When Ba2Au7Pb12 in #147 is calculated with r2SCAN, the modulus of rigidity (G) is 12 GPa and the Young's modulus E is 34 GPa. We ran HSE06 on Ba2SrSc2WO9 in #164 and found that its volume is 13.7 Å³ per atom.